- InSn5Ta2S4 [P-6m2, hexagonal]: r²SCAN+rVV10 ratio of the second-greatest to the greatest of the three principal plasma energies 1